At the r2SCAN ΔSCF level, an O atom (neighbours In at 2.06 Å (which has 6 O), In at 2.11 Å (5 O), In at 2.13 Å (7 O)) in In-Ga-O in the amorphous phase (In:Ga at. ratio 2:1) (defect-free, quenched sample 3) (remark: not checked against measurements; a learned potential made the glass) shows an E$_B$(O 1s) − ⟨E$_B$(O 1s, defect-free film)⟩ of -0.69 eV.